We ran HSE06 on an interstitial Rh atom in monoclinic HfO2 (P21/c) (total magnetic moment 1 μB for q = +2 and 0 μB for q = +1) (remark: the host also self-traps holes; such energies were too low in their lab check) and found that its vertical emission energy for radiative hole capture at charge state +1 is 1.30 eV and its vertical absorption energy for exciting a valence band electron to the defect at charge +2 is 3.19 eV. We ran r²SCAN on interstitial H at the Σ5 (210)[001] STGB in L1_2-ordered Al3Sc (lowest-energy interstitial site, one solute atom per 1.12 nm²) (remark: not checked against measurements) and found that its energy of the segregated solute minus that of the solute at an interstitial site in bulk Al3Sc is -0.47 eV. We ran HSE06 on Ni substituting for Si in β-SiC (ground-state configuration in each charge state) (remark: not checked against measurements) and found that its E(0/-1) - E_VBM is 0.95 eV, its ∂(ε(0/-1) − E_VBM)/∂P is 8 meV/GPa and its pressure coefficient of the energy separation from the (0/-1) level up to the CBM is -10 meV/GPa. We ran PBE0-D3(BJ)//ωB97X-D3(BJ) on the gas-phase ligand exchange Ni(CH2CHCH2)Cp + AlCl3 → NiCpCl + Al(CH2CHCH2)Cl2 (remark: not checked against measurements; spin-contaminated) and found that its enthalpy of the singlet transition state for step 1 of 2 relative to the separated reactants at 298 K is -43.3 kJ/mol. When the reaction O-H* + MoO2Cl2 → O-MoO2Cl* + HCl at a full inhibitor layer of acetylacetone (enol) (bound by Hacac → C5H7O2* + H*; 0.7 per nm²) on amorphous SiO2 with 4.1×10¹⁴ OH/cm² (1.45 nm² periodic slab, gas held at 10 Pa) is calculated with transition-state theory on optB88-vdW//r2SCAN+rVV10 (remark: not checked against measurements; one patch of a glass that a learned potential made; the slab has a lower form; with estimated vibrations), the Arrhenius Ea of the reaction from the adsorbed state at 400 °C is 0.73 eV, the common logarithm of the forward reaction rate coefficient (per second, from the adsorbed state) at 400 °C is 6.9, the log10 of the backward rate constant (s⁻¹) at 400 °C is 9.0, the Arrhenius desorption energy E_des of the gaseous product, T = 400 °C is 0.42 eV, the lg(k_des/s⁻¹) for gaseous product desorption, T = 400 °C is 11.9 and the log10 of the reaction probability per surface collision at 400 °C is -2.8. We ran ωB97M-V//ωB97X-D3(BJ) on the gas-phase dissociative ionization e⁻ + MoO(acac)2 → MoO(acac) + acac⁺ (rearranged) + 2 e⁻ (acac: acetylacetonato) (remark: not checked against measurements; a ground state's spin is unsure) and found that its thermochemical threshold at 0 K is 12.73 eV. We ran DD-RSH-CAM on an interstitial Cr atom in cubic AlSb (F-43m) (remark: a lower state may be missing; the guest may have taken a host atom's site; spin-orbit coupling matters here, and is left out; a less sure level; may be too deep; less sure for a partly filled d or f shell; a charge may not be stable; this method missed its lab check) and found that its E(0/-1) - E_VBM is 1.75 eV and its E_CBM - E(0/-1) is 0.04 eV. We ran rev-vdW-DF2 with HSE06 band edges on Er on Ge's site in GeSi3 (P-4m2) (an ordered alloy, with the pure elements as reservoirs) (remark: not converged with the cell's size; the guest's 4f shell is frozen; not checked against measurements) and found that its E_form (EF at midgap) is 2.13 eV and its equilibrium charge state for a mid-gap Fermi level is -1 e. We ran r2SCAN+rVV10 on the reaction SiH2(NEt2)2 → SiH(NEt2)2* + H* (SiH2(NEt2)2 = bis(diethylamino)silane) at a full inhibitor layer of butanethiol (bound by BuSH → C4H9* + S* + ½ H2; 2.7 per nm²) on bare W(110) slab (slab cell with a surface area of 1.48 nm²) (remark: not checked against measurements; the inhibitors move aside, over an unknown barrier) and found that its ΔE_rxn (separated reactants → adsorbed products) is -1.00 eV. When a native O interstitial complexed with a native O interstitial in monoclinic ZrO2 (P21/c) (charge +1, spin 1/2, about C1 symmetry, nucleus: Zr with 8 O at 2.05 to 2.83 Å, 2.83 Å from the atom with the most spin) is calculated with HSE06, the ⁹¹Zr quadrupole coupling constant CQ is -36.0 MHz, the asymmetry parameter of the electric-field-gradient (EFG) tensor is 0.59, the local spin population from Voronoi analysis is -0.003 electrons, the p contribution to the site's PAW-sphere spin magnetisation is 0.001 electrons and the atomic d spin population ρd (PAW sphere) is -0.004 electrons. We ran r²SCAN on interstitial O in amorphous In-Zn oxide (In:Zn = 5:1) (charge -1, with O bonded to Zn at 1.99 Å, In at 2.17 Å) (remark: a learned potential made the glass) and found that its net charge on that O (Bader partitioning) is -0.81 e. When face-centred cubic copper (111) surface carrying one aluminum adatom per surface cell (lateral cell area of 89 Å²) is calculated with r2SCAN + Boltzmann transport (remark: this method missed its lab check), the non-specularity 1 − p of electron scattering (0 if specular) is 0.431, the thickness-normalised excess resistivity Δρ·d for one surface of a thick film is 5.03 μΩ cm nm, the effective diffuse-scattering area per defect is 20.5 Å² and the ρt (defective) − ρt (clean), scaled to an areal defect density of 1 nm⁻² is 2.40 μΩ cm nm. We ran LAK on r2SCAN geometries on an In atom (bonded to 5 O; 2.50 Å from the defect) at interstitial H (charge -1; as a hydroxyl; nearest metals Zn at 2.3 Å, Zn at 2.3 Å, In at 2.5 Å, Zn at 2.6 Å and Zn at 2.6 Å) in a-In-Zn-O (cation ratio In:Zn = 1:5) (remark: such values missed their lab check, which had only other elements; a learned potential made the glass; it may ionize in a larger cell; metals trap two of the electrons, and in HSE06 such forms are almost never as stable as charge +1; includes a lasting rearrangement of the glass) and found that its ¹¹⁵In nuclear quadrupole coupling constant (C_Q) is 168 MHz. When the reaction Pt(acac)* → Pt(CH3C(O)CHC(CH2)O)* + H* on Pt(111) (acac: acetylacetonate) is calculated with harmonic transition-state theory on r2SCAN+rVV10//rev-vdW-DF2 (remark: the same calculation in rev-vdW-DF2 missed its lab check on barriers), the log10 k_fwd (s⁻¹) at 200 °C is 6.8, the log10 k_fwd (s⁻¹) at 300 °C is 7.6, the log10 k_fwd (s⁻¹) at 400 °C is 8.1 and the 300 °C reverse rate constant per site at unit coverages, log10(k/s⁻¹) is 3.2. We ran PBEsol + transition-state theory with r2SCAN vibrations on Ca on Si's site paired with one Si vacancy in rhombohedral CaSi2 (R-3m) (remark: the same calculation in r2SCAN missed its lab check on diffusion in compounds; a lower path may exist; may not be converged with the cell's size; an unusually large prefactor, for which the harmonic approximation is untested) and found that its log10 Dd ∥ c (defect diffusivity in cm²/s, T = 300 °C) is -34.6. We ran rev-vdW-DF2 on Ru(Me-amd)(CO) adsorbed on Ru(10-11) (Me-amd: N,N'-dimethylacetamidinate) (remark: close to its periodic image, so may depend on the cell's size) and found that its total net Bader charge summed over the adsorbate atoms is -1.08 e, its ΔWF on adsorption, 0.93 nm² per adsorbate is -1.10 eV and its top harmonic vibrational frequency of the adsorbed species is 3070 1/cm. We ran HSE06 on r2SCAN geometries on an In atom (bonded to 5 O; 3.56 Å from the defect) at interstitial H (charge -1; as H on metal; nearest metals Zn at 1.6 Å, Zn at 1.7 Å, Ga at 3.0 Å, In at 3.1 Å and Zn at 3.1 Å) in low-density a-InGaZnO4 (ρ = 5.24 g/cm³) (remark: such values missed their lab check, which had only other elements; a learned potential made the glass; usually not the lowest form at this charge; includes a lasting rearrangement of the glass) and found that its ¹¹⁵In nuclear quadrupole coupling constant (C_Q) is 226 MHz. We ran r2SCAN+rVV10 on a free-standing Hf0.5Zr0.5O2 slab (parent phase: monoclinic P21/c, orientation: (-101), cation layers: 8) (Hf/Zr in alternate layers, double-sided adsorption, 4 H2O per side, cell area 35 Å²) (remark: not checked against measurements) and found that its ⟨M–OH⟩ bond length for surface OH shared by 3 metal centers is 2.28 angstrom, its mean net Bader charge of OH bridging 3 cations at the surface is -0.70 e, its mean q_Bader of H2O at the surface (cation coordination number 0) is 0.01 e, its average bond length d_avg between surface H2O and its 1 coordinating cation is 2.22 angstrom and its average Bader charge on surface H2O species coordinated to 1 metal atom is -0.01 e. When an H atom (neighbours Zn at 1.72 Å (which has 3 O), Zn at 1.76 Å (4 O); nearest O at 2.41 and 2.44 Å) at interstitial H (charge 0; as H on metal; nearest metals Zn at 1.7 Å, Zn at 1.8 Å, Ga at 3.1 Å, Ga at 3.2 Å and Zn at 3.7 Å) in amorphous oxide with a metal composition of In:Ga:Zn = 1:1:4 is calculated with r²SCAN (remark: a learned potential made the glass; the structure isn't a minimum in HSE06; this form is never the stable one in HSE06), the s-channel spin population in the atom's projector augmented-wave sphere is 0.163 electrons. When a Zn atom (neighbours O at 1.94, 1.96, 1.98 and 2.06 Å; nearest metal Zn at 2.92 Å; 2.43 Å from the defect) at interstitial H (charge +1; as a hydroxyl; nearest metals Zn at 2.4 Å, Zn at 2.5 Å, In at 2.5 Å, Zn at 2.5 Å and Ga at 2.6 Å) in amorphous oxide with a metal composition of In:Ga:Zn = 5:1:6 is calculated with r²SCAN (remark: such values missed their lab check; a learned potential made the glass; the sign means little, as η is near 1), the C_Q(⁶⁷Zn) is -15.2 MHz and the EFG tensor asymmetry is 0.99. We ran r2SCAN+rVV10 on a freestanding corundum-type Al2O3 (α phase, R-3c) nanosheet with (10-10) faces and a thickness of 6 cation layers (orientation given in the axes of a 4.8 × 4.8 × 13.0 Å cell, both faces clean) (remark: not checked against measurements) and found that its average surface M–O_2c bond length is 1.74 angstrom, its mean Bader charge of 2-coordinate oxygen at the surface is -1.63 e, its average surface M–O_3c bond length is 1.86 angstrom, its mean Bader charge of 3-coordinate oxygen at the surface is -1.65 e, its average surface M–O_4c bond length is 1.93 angstrom and its mean Bader charge of 4-coordinate oxygen at the surface is -1.69 e. We ran PBEsol on hexagonal AlB2 (P6/mmm) (remark: not checked against measurements) and found that its ρλ along the a axis at constant λ is 10.8 ×10⁻¹⁶ Ω m², its ρ₀λ product along c (constant mean free path approximation) is 6.73 ×10⁻¹⁶ Ω m² and its product of bulk resistivity and electron mean free path, averaged over current directions, with constant mean free path is 8.97 ×10⁻¹⁶ Ω m². When the loss of one H atom from adsorbed C2H4 to the Mo(110) surface, leaving CH2CH* and H* is calculated with RPBE//rev-vdW-DF2, the reaction barrier measured from the adsorbed reactant is 0.47 eV and the saddle-point energy with respect to the gaseous reactant is -0.47 eV. When Ga(OH)2(H2O)–PH2 + H3O⁺(aq) (Ga–P acid hydrolysis, GaP cluster model) (1 further explicit water, etchant at 1 mol/L, hydrolysis) is calculated with LC-ωPBE-D3(BJ)/SMD//B3LYP-D4 (remark: this method missed its lab check; the change with temperature is unreliable; the metal has fewer neighbors than in many solids, so may react far more easily than its film; the metal may hold too few waters; with so few waters the separated reactants lie too high, so the etchant seems too reactive; ωB97M-V's barriers on metals are below measured ones), the per-bond log10 TST rate (rate in s⁻¹) for 1 M etchant at T = 80 °C is 5.7 and the per-bond log10 TST rate (rate in s⁻¹) for 1 M etchant at T = 160 °C is 6.8. We ran ωB97X-D3(BJ) on the activated complex in the gas-phase reaction between HfCl4 and Si(NH2)4 yielding Hf(NH2)Cl3 and SiCl(NH2)3 (singlet path; second reactant: a molecular model of an amino group; surface modeled: silicon nitride) (remark: another of the model's groups binds in the highest saddle, which may lie too low) and found that its d(Hf–Cl) of the breaking bond is 3.50 angstrom, its MBO(Hf–Cl) for the breaking bond is 0.11, its d(Si–N) of the breaking bond is 1.81 angstrom, its MBO(Si–N) for the breaking bond is 0.92, its bond-forming Hf···N distance is 2.27 angstrom and its BO_Mayer(Hf–N) of the forming bond is 0.59. We ran rev-vdW-DF2 on CH3CHCH3 adsorbed on Si-terminated NiSi2(111) (remark: this method missed its lab check) and found that its formation energy relative to CH4(g) and H2(g) is 0.96 eV. We ran r2SCAN+rVV10 on layered hexagonal phase of AlN with a scandium cation fraction of 27.1%, constrained to stay flat (film constrained in plane to the (0001) net of the wurtzite phase, equibiaxial strain -1%, alloy modeled by one Al35Sc13N48 SQS) and found that its ECN of Al is 3.4, its mean Al bond length is 1.824 angstrom, its ECN of Sc is 4.2, its mean Sc bond length is 2.016 angstrom, its ECN of N is 3.4 and its mean N bond length is 1.861 angstrom. We ran r²SCAN on a vacancy of Al next to interstitial H in wurtzite AlN (P63mc) (charge 0, Cs symmetry, local vibrational mode: the 3rd highest of 3, a bend or wag of H across its bond to N) (remark: the ground state's spin is unsure) and found that its harmonic wavenumber shift Δν for ¹⁵N-for-¹⁴N substitution at one nitrogen atom 1.03 Å from the defect's hydrogen is -3.3 1/cm. We ran HSE06 on r2SCAN+rVV10 geometries on a 4-layer-thick MoSe2 nanosheet with AbA-CaC-BcB-CbC stacking order (anion positions in capital letters, lowest atomic plane first) (remark: not checked against measurements) and found that its E_VBM(Γ) − E_vac (top side) is -5.408 eV, its fraction of the VBM state localized on layer 1 from the bottom is 18 %, its fraction of the VBM state localized on layer 2 from the bottom is 49 %, its fraction of the VBM state localized on layer 3 from the bottom is 28 %, its fraction of the VBM state localized on layer 4 from the bottom is 5 % and its conduction-band minimum (CBM) located 0.56 of the way from Γ to K, measured from the upper-surface vacuum level is -3.878 eV. We ran ωB97X-D3(BJ) on the transition state of the gas-phase silylation CuCl + SiH4 → Cu(SiH3) + HCl (singlet path) and found that its imaginary-mode wavenumber (magnitude) is 1103 1/cm, its Cu–H distance for the extra bond between the two reactants is 1.54 angstrom, its Cu–H Mayer BO (additional inter-reactant bond) is 0.38 and its Hirshfeld charge of the first reactant fragment is 0.11 e. We ran r²SCAN on an O atom (of a hydroxyl; neighbours In at 2.17 Å (which has 5 O), In at 2.29 Å (5 O), In at 2.38 Å (5 O); H at 0.972 Å; 0.97 Å from the defect) at an O vacancy holding two H (charge +2; as one H on metal and a hydroxyl; the missing O was bonded to 4 In; nearest metals In at 2.0 Å, In at 2.2 Å, In at 2.3 Å, In at 2.5 Å and Ga at 3.5 Å) in amorphous oxide with a metal composition of In:Ga:Zn = 3:1:2 (remark: such values missed their lab check; a learned potential made the glass; includes a lasting rearrangement of the glass) and found that its ¹⁷O C_Q is -5.99 MHz and its EFG tensor asymmetry is 0.36. We ran scalar-relativistic r2SCAN on a pair of neutral As and Au atoms in vacuum (for the lowest state found, signed by the polarity of the gold end) and found that its dipole moment at a separation of 0.8 Å is -1.56 D, its dipole moment at a separation of 0.9 Å is -0.37 D, its dipole moment at a separation of 1 Å is -1.11 D, its dipole moment at a separation of 1.1 Å is -1.23 D, its dipole moment at a separation of 1.2 Å is -0.54 D and its dipole moment at a separation of 1.3 Å is -0.01 D.